First-principles data

## Cs2K2HgAs2 (R-3m), neutral Hg-on-As antisite, 28-atom cell, from the pure elements
PBEsol results
formation energy: 1.63 eV